crystal	space group	method	mean refractive index change per unit pressure [10⁻³ per GPa]	largest stress-optical coefficient [per TPa]	maximum acousto-optical figure of merit n⁶p²/(ρv³) for longitudinal sound waves [10⁻¹⁵ s³/kg]	max. Brillouin FOM (n⁷p²/ρv) [10⁻⁹ m² s/kg]
Al1 K1 Te2	I4/mcm	r2SCAN+rVV10	46.10	32.1	69.64	1367.2